First-principles data

amorphous SiBCN with 8% H (modelled as Si28B24N54C8H10), reaction Si-N + H2O → Si-OH + H-N of one molecule with one Si-N bond, at one 1.86 Å bond picked for a low transition state, with the attacked Si bonded to 3 N and 1 C, and the leaving N to 3 Si at angles of 107° and 119° to the bond | rev-vdW-DF2 on r2SCAN+rVV10 geometries (remark: not checked against measurements; the glass is a bond-switching model; this glass's gap and easiest reactions may be those of defects) | energy of the molecule beside the bond before it reacts (relative to the free gas and the empty glass) -0.76 eV